Computed values

DFT-r2SCAN gives PrAg₂Si₂(112) surface [I4/mmm] a work function of 4.2 eV.
r²SCAN+rVV10 predicts that SbTe₅(102̄) surface [P2/m] has a work function of 4.9 eV.
DFT-r2SCAN gives YZrGa₃(001) surface [Immm] a work function of 2.7 eV.
DFT-r2SCAN predicts that Hf₃InN(130) surface [Cmcm] has a work function of 3.9 eV.
DFT-r2SCAN gives MgZr₃Pd₁₂(112) surface [P4/mmm] a work function of 4.4 eV.
DFT-r2SCAN gives the (120) surface of Nb3C [Pmmn] a work function of 4.1 eV.
r²SCAN+D4 gives the (10-13) surface of Ge2Te3 [P-31m] a work function of 4.9 eV.
DFT-r2SCAN gives Y₃Zn₄Si₄(107) surface [Immm] a work function of 4.0 eV.
DFT-r2SCAN predicts that epsilon-tricobalt nitride(112̄1) surface has a work function of 4.9 eV.
DFT-r2SCAN predicts that HfZr₂(112̄0) surface [P6/mmm] has a work function of 4.2 eV.
DFT-r2SCAN gives La₂PtSi₂(201̄) surface [C2/m] a work function of 2.8 eV.
DFT-r2SCAN gives Fe₅Al₆(100) surface [Immm] a work function of 4.5 eV.
DFT-r2SCAN gives Co₃Al₄(011̄5) surface [R3̄m] a work function of 4.4 eV.
DFT-r2SCAN gives Er₃Co₂Ge₄(203̄) surface [C2/m] a work function of 3.7 eV.
DFT-r2SCAN predicts that SrGaGe(101̄3) surface [P6₃/mmc] has a work function of 3.4 eV.
DFT-r2SCAN predicts that ThAgSn₂(111) surface [P4/mmm] has a work function of 3.8 eV.